rhombohedral CaHgO2 [R-3m], temperature: 300, bands: hse06, carriers: electrons, doping: 19 / r2SCAN's bands fitted to HSE06's (with spin-orbit coupling) / band gap used in the calculation (HSE06 with spin-orbit coupling): 3.70 eV